{"formula": "interstitial oxygen in low-density amorphous InGaZnO₄ (4.75 g/cm³)", "case": "site hosting a peroxide anion at net defect charge 0, cation–O distances 1.91 Å (Ga) and 2.03 Å (Zn) for one atom, 1.89 Å (Ga) and 2.20 Å (Zn) for the other, electron chemical potential at the CBM, ½O₂ reference state", "xc": "HSE06", "remark": "a learned potential made the glass; not checked against measurements, and a related check on crystals missed; one site in one model; a lower form exists", "formation energy (charge 0) [eV]": 1.03}
{"formula": "the second intermediate in the aqueous cleavage of the Si-O bond of Si(OH)F2-OH by H2PO4⁻", "case": "3 further explicit waters, etchant at 1 mol/L, associative path; at this point: adduct", "xc": "ωB97M-V/SMD//B3LYP-D4", "Si-O Wiberg bond order (bond to the leaving group)": 0.43, "intrinsic atomic orbital charge on the central Si [e]": 1.98, "intrinsic atomic orbital charge on the leaving O [e]": -0.72}
{"formula": "non-crystalline Ga-Zn oxide of metal composition Ga:Zn = 1:1", "case": "Zn atom (bonded to 4 O at 1.91 to 2.07 Å), melt-quench model no. 5, without defects", "xc": "LAK on r²SCAN geometries", "remark": "such values missed their lab check; a learned potential made the glass", "quadrupole coupling C_Q of ⁶⁷Zn [MHz]": -23.0}
{"formula": "oxygen interstitial (O_i) in a-In-Ga-Zn-O with In:Ga:Zn = 1:1:2", "case": "site hosting a peroxide anion at net defect charge 0, cation–O distances 1.93 Å (Ga) and 2.04 Å (Zn) for one atom, 1.89 Å (Ga) and 1.97 Å (Zn) for the other, electron chemical potential at the CBM, ½O₂ reference state", "xc": "DD-PBE0", "remark": "a learned potential made the glass; not checked against measurements, and a related check on crystals missed; one site in one model; includes a lasting rearrangement of the glass", "formation energy (charge 0) [eV]": 1.03}
{"formula": "Mo3Si", "sg": "Pm-3n", "case": "Ar trapped at a vacancy of Si, Ar next to 12 Mo", "xc": "r²SCAN", "shortest Ar-Mo distance [Å]": 2.73, "distance of Ar from the nearest ideal Si site (a vacated one) [Å]": 0.10}
{"formula": "non-crystalline Ga-Zn oxide of metal composition Ga:Zn = 5:1", "case": "nearest metal to an H on metal at interstitial H (charge -1)", "xc": "HSE06 on r²SCAN geometries", "remark": "such values missed their lab check; a learned potential made the glass; some sites include a lasting rearrangement of the glass; most sites probably have a lower form", "size of the quadrupole coupling C_Q of ⁶⁷Zn (mean over 6 sites where that is Zn) [MHz]": 18.0, "size of the quadrupole coupling C_Q of ⁶⁷Zn (lowest of 6 sites where that is Zn) [MHz]": 9.4, "size of the quadrupole coupling C_Q of ⁶⁷Zn (highest of 6 sites where that is Zn) [MHz]": 25.6, "scatter (1σ) of the size of the quadrupole coupling C_Q of ⁶⁷Zn (over 6 sites where that is Zn) [MHz]": 5.5, "size of the quadrupole coupling C_Q of ⁷¹Ga (mean over 26 sites where that is Ga) [MHz]": 22.8, "size of the quadrupole coupling C_Q of ⁷¹Ga (lowest of 26 sites where that is Ga) [MHz]": 5.2}
{"formula": "BF₃ adsorbed on monolayer WS₂ (freestanding)", "case": "0.72 intact molecules per nm²", "xc": "r²SCAN+rVV10", "shortest nonbonded distance from adsorbate B to surface S [Å]": 2.93, "largest change in B-F bond length on adsorption [Å]": 0.004}
{"formula": "wurtzite AlN", "sg": "P63mc", "case": "Y on Al's site next to a vacancy of N, charge 0, spin 1/2, about Cs symmetry, nucleus: Al with 3 N at 1.86 to 1.93 Å, 2.98 Å from the atom with the most spin, mean of 2 alike", "xc": "HSE06", "remark": "the isotropic part lacks core polarization", "principal ²⁷Al hyperfine value (smallest in size) [MHz]": 20.8, "principal ²⁷Al hyperfine value (middle in size) [MHz]": 24.6, "principal ²⁷Al hyperfine value (largest in size) [MHz]": 41.4}
{"formula": "tetragonal (P42/nmc) Hf0.5Zr0.5O2 with Ba on 3.12% of the cation sites and Ta on 6.25% of the cation sites", "case": "stress-free, one quasi-random Zr15Hf14Ta2BaO64 cell", "xc": "HSE06 on r²SCAN+rVV10 geometries", "remark": "not checked against measurements; the tetragonal cell is distorted, and is tetragonal only on average", "highest filled level relative to the polar Pca21 phase's (aligned at the anions) [eV]": -0.29, "lowest empty level relative to the polar Pca21 phase's (aligned at the anions) [eV]": 0.18}
{"formula": "a parallel bilayer of CdI2-type ZnI2 in AbC AbC stacking", "case": "sites lettered from the bottom, anions in capitals", "xc": "rev-vdW-DF2", "remark": "not checked against measurements; sensitive to the choice of valence shells", "interlayer spacing between the facing atomic planes [Å]": 3.493}
{"formula": "amorphous In-Ga-Zn oxide (In:Ga:Zn = 1:4:1)", "case": "In atom (bonded to 5 O; 3.41 Å from the defect) at interstitial H (charge -1; as a hydroxyl; nearest metals Zn at 2.4 Å, Ga at 2.5 Å, Zn at 2.6 Å, Ga at 2.6 Å and In at 3.1 Å)", "xc": "r²SCAN", "remark": "not checked against measurements; a learned potential made the glass; metals trap two of the electrons, and in HSE06 such forms are almost never as stable as charge +1; includes a lasting rearrangement of the glass; without the cell's charged background, about 0.2 eV higher per unit of positive charge; with the core hole its sign may differ", "initial-state In 1s binding-energy shift (relative to its element's mean in the defect-free film) [eV]": -0.06, "initial-state In 1s binding-energy shift (relative to the same atom without the defect) [eV]": -0.10}
{"formula": "monoclinic gallium(III) oxide", "case": "substitutional titanium impurity at the gallium site, charge 0, spin 1/2, on the Ga site with 6 O at a mean 2.00 Å, about Cs symmetry, nucleus: O with 2 Ga at 1.82 to 1.93 Å and 1 Ti at 2.01 Å, 2.01 Å from the atom with the most spin, mean of 2 alike", "xc": "HSE06", "isotropic ¹⁷O hyperfine coupling a [MHz]": 5.21, "axial ¹⁷O hyperfine coupling b (A∥ = a + 2b) [MHz]": -2.22, "quadrupole coupling eQVzz/h of ¹⁷O [MHz]": -3.93, "field-gradient asymmetry η": 0.85, "net spin on the atom (in its Voronoi cell) [electrons]": 0.019, "net s spin on the atom (in its PAW sphere) [electrons]": -0.001}
{"formula": "hafnium mononitride (HfN)", "sg": "Fm3̄m", "case": "interstitial cadmium atom", "xc": "PBEsol on r²SCAN geometries", "remark": "not checked against measurements; it pushes an atom of N off its site", "solution energy (against bulk Cd) [eV]": 12.32}
{"formula": "SiH₃CH₃* → SiH₂CH₃* + H* on the Si-terminated CoSi₂(111) surface with 5.4 CH₃/nm² preadsorbed", "case": "A = 1.12 nm²", "xc": "RPBE//rev-vdW-DF2", "remark": "the surface itself rearranges; DFT didn't follow the whole path; the reactant is unbound in this method, so this means little", "activation barrier from the adsorbed reactant [eV]": 0.76}
{"formula": "elementary step SiHI* + * → SiH* + I* on Mo₅Si₃(110) with Si termination", "xc": "RPBE//rev-vdW-DF2", "activation barrier from the adsorbed reactant [eV]": 0.37}
{"formula": "electron-impact fragmentation of Y(OAc)₃ gas into the positive ion Y(OAc)₂⁺ and the negative ion OAc⁻", "xc": "r²SCAN-D4//ωB97X-D3(BJ)", "remark": "not checked against measurements", "thermochemical threshold energy at 0 K [eV]": 8.07}
{"formula": "hydrogen-terminated germanium (111) with one Ge-H bond per top-layer atom", "case": "etch step (*Ge)Si(OH)3 + HCl(g) → *GeH + SiCl(OH)3(g) (HCl breaking the last Si-Ge back bond), in-plane cell area of 1.25 nm²", "xc": "HSE06-D3(BJ)//r²SCAN+rVV10", "remark": "not checked against measurements", "adsorption energy before reaction (negative if bound) [eV]": -0.39, "reaction energy (from the separated reactants to the separated products) [eV]": -0.44, "reaction energy (from the separated reactants to the adsorbed products, before desorption) [eV]": -0.81, "desorption energy of the gaseous product [eV]": 0.37}
{"formula": "hydroxylated α-cristobalite SiO₂(101) (single silanols, 4.9 OH/nm²)", "case": "band of the symmetric C-H stretch of CH3 bonded to Ga (2 modes per cell) at the reacting site after the step Hf-O-H* + GaMe3 → Hf-O-GaMe2* + CH4 (earlier: HfCl4 binds at O-H and loses Cl as HCl, then H2O replaces the grafted group's Cl with OH, releasing HCl (three times)), simulation cell of 1.6 nm²", "xc": "r²SCAN+rVV10", "remark": "not checked against measurements; the product may have lower forms", "infrared intensity (per cell, field normal to the surface) [km/mol]": 12}
{"formula": "non-crystalline In-Zn oxide of metal composition In:Zn = 1:2", "case": "In atom (bonded to 5 O; 3.23 Å from the defect) at interstitial H (charge +1; as a hydroxyl; nearest metals Zn at 2.3 Å, In at 2.7 Å, Zn at 2.8 Å, In at 2.9 Å and Zn at 3.0 Å)", "xc": "r²SCAN", "remark": "such values missed their lab check, which had only other elements; a learned potential made the glass; includes a lasting rearrangement of the glass", "quadrupole coupling C_Q of ¹¹⁵In [MHz]": 227, "field-gradient asymmetry η": 0.70}
{"formula": "amorphous In-Ga-Zn oxide (In:Ga:Zn = 4:2:3)", "case": "random O atom, defect-free", "xc": "LAK with a full core hole on r²SCAN geometries", "remark": "such values missed their lab check; a learned potential made the glass", "onset of the O K-edge absorption (where the cross-section reaches 0.25 Mb, with 1 eV broadening, calibrated to ZnO's measured peak, mean over 48 sites) [eV]": 531.85, "onset of the O K-edge absorption (where the cross-section reaches 0.25 Mb, with 1 eV broadening, calibrated to ZnO's measured peak, lowest of 48 sites) [eV]": 531.07, "onset of the O K-edge absorption (where the cross-section reaches 0.25 Mb, with 1 eV broadening, calibrated to ZnO's measured peak, highest of 48 sites) [eV]": 532.85, "scatter (1σ) of the onset of the O K-edge absorption (over 48 sites) [eV]": 0.49, "onset of the O K-edge absorption (where the cross-section reaches 0.25 Mb, with 1 eV broadening, calibrated to ZnO's measured peak, mean over the 4 sites where it's bonded to 2 In and 1 Ga) [eV]": 531.76}
{"formula": "Cu2O", "sg": "Pn-3m", "case": "Re on Cu's site", "xc": "HSE06", "zero phonon line (hole capture at charge 0) [eV]": 1.23, "relaxation energy (hole capture at charge 0) [eV]": 0.08, "emission peak if radiative (hole capture at charge 0) [eV]": 1.15, "emission width at 300 K (hole capture at charge 0) [eV]": 0.15}
{"formula": "subsurface interstitial P under the Sc-terminated ScSi(010) surface", "case": "axes c < a < b, 1.7 P atoms/nm², most stable site 2.15 to 4.3 Å deep", "xc": "rev-vdW-DF2", "remark": "this method missed its lab check on pure metals", "absorption energy (P taken from gaseous PH3 minus 3/2 H2, negative if exothermic) [eV]": 0.94, "energy relative to P on the surface [eV]": 2.90}
{"formula": "HCOOH* → CHOH* + O*, Rh(111), 2.5 Me-amd nm⁻² precoverage", "case": "1.57 nm² cell, Me-amd: N,N'-dimethylacetamidinate", "xc": "harmonic transition-state theory on RPBE//rev-vdW-DF2", "remark": "the barrier may be too high, as the path starts above the reactants' lowest state", "log10 of the forward rate constant in s⁻¹ (200 °C)": -5.9, "log10 of the forward rate constant in s⁻¹ (300 °C)": -3.0, "log10 of the forward rate constant in s⁻¹ (400 °C)": -0.9, "log10 of the backward rate constant in s⁻¹ (300 °C, per site at unit coverages)": 4.3}
{"formula": "gallium antimonide (GaSb)", "sg": "F4̄3m", "case": "primary Sb recoil, 4 Ga nearest neighbours, 144-atom supercell at 0 K, initial velocity ~3° from [100] and 52° from the vector to one of those neighbours, aimed to miss the Ga atom 4.7 Å ahead by 2.0 Å", "xc": "r²SCAN molecular dynamics", "remark": "not checked against measurements", "energy stored in the relaxed damage (after a recoil of 14.3 eV) [eV]": 6.71}
{"formula": "missing O atom with Se added, near the boundary of amorphous SiO₂ on amorphous InGaZnO₄", "case": "in the amorphous InGaZnO₄, 0.8 Å away from interface 1", "xc": "r²SCAN", "remark": "one site in one model; the glass itself may hold the carrier; the same calculation in HSE06 missed its lab check", "transition level above valence band of amorphous InGaZnO4 (+2/0) [eV]": 1.03}
{"formula": "tungsten (W)", "sg": "Pm3̄n", "case": "interstitial phosphorus (Pᵢ) diffusion, at the top of the highest barrier on the 3D diffusion pathway, 5 W neighboring P", "xc": "r²SCAN", "remark": "rough, from a coarse k-mesh", "relaxation volume [Å³]": 17.4}
{"formula": "bare TiN(100) surface", "case": "surface Ti atom (bonded to 5 N, and to C of the adsorbate; 0.1 Å above the adsorbate-free surface's top heavy atom; one of 2 alike) beside the adsorbed product of the step InMe2* → InMe* + Me* (earlier: InMe3 dissociates at its bond to Me), adsorbed at a surface density of 0.86 × 10¹⁴ per cm²", "xc": "r²SCAN ΔSCF on r²SCAN+rVV10 geometries", "remark": "its lab check passed, but had no case like this; the program warned about the relaxation's electronic state; its calibration, in a metal, may not carry over; the product may have lower forms", "core-level Ti 2p3/2 binding energy (from the Fermi level, calibrated to one measured line) [eV]": 455.17}
{"formula": "HZO (HfZrO₄)", "sg": "Pc", "case": "pair made of a substitutional nitrogen impurity at the oxygen site and a substitutional strontium impurity at the hafnium site, polar orthorhombic phase, Hf and Zr in alternate (001) planes, charge +2, spin 1/2, on the O site with 2 Hf and 1 Zr at a mean 2.11 Å, about C1 symmetry, nucleus: N with 2 O at 1.32 to 1.35 Å, 1 Zr at 2.23 Å, 1 Sr at 2.53 Å and 1 Hf at 2.65 Å, part of the defect and with the most spin", "xc": "r²SCAN on HSE06 geometries", "remark": "in a test radical the isotropic part was over 25% off the all-electron value", "isotropic ¹⁴N hyperfine coupling a [MHz]": 46.7, "axial ¹⁴N hyperfine coupling b (A∥ = a + 2b) [MHz]": 34.7}
{"formula": "insertion NiCl₂(g) + SiHCl(g) → Ni(SiHCl₂)Cl(g)", "xc": "PW6B95-D3(BJ)//ωB97X-D3(BJ)", "remark": "the same calculation in ωB97M-V missed its lab check on activation energies; spin-contaminated; part of the path wasn't followed, so the barrier may be higher", "transition-state enthalpy at 298 K (relative to the separated reactants, singlet path) [kJ/mol]": -96.5}
{"formula": "gas-phase reaction GeCl₂(OH)₂ + H₂O → GeCl(OH)₃ + HCl", "xc": "r²SCAN-D4//ωB97X-D3(BJ)", "reaction enthalpy at 298 K [kJ/mol]": 25.4}
{"formula": "the reaction Pt(PF3)* → Pt* + PF3* on Pt(111)", "xc": "harmonic transition-state theory on rev-vdW-DF2", "remark": "this method missed its lab check on barriers", "log10 of the forward rate constant in s⁻¹ (200 °C)": 6.7, "log10 of the forward rate constant in s⁻¹ (300 °C)": 7.7, "log10 of the forward rate constant in s⁻¹ (400 °C)": 8.4, "log10 of the backward rate constant in s⁻¹ (300 °C, per site at unit coverages)": 10.0}
{"formula": "corundum (aluminum oxide)", "case": "pair made of a substitutional yttrium impurity at the aluminum site and an interstitial hydrogen atom, ground-state configuration in each charge state", "xc": "DD-r²SCAN", "remark": "not checked against measurements", "relaxation volume (charge -1, Fermi level at the valence band top) [Å³]": 18.2, "relaxation volume (charge -1, Fermi level at the conduction band bottom) [Å³]": 10.1, "slope of the formation energy with tensile biaxial strain in the (001) plane (charge -1, Fermi level at the valence band top) [meV/%]": -693, "slope of the formation energy with tensile strain under uniaxial stress along [100] (charge -1, Fermi level at the valence band top) [meV/%]": -244}